Computed values

## Fe4AlGe in C2/m, No. 12
r²SCAN results
volume expansion upon N insertion: 33.5 %
average binding energy per N atom in the voids: -0.34 eV
E_hull of the N-filled phase (that phase excluded from the hull): 486 meV atom⁻¹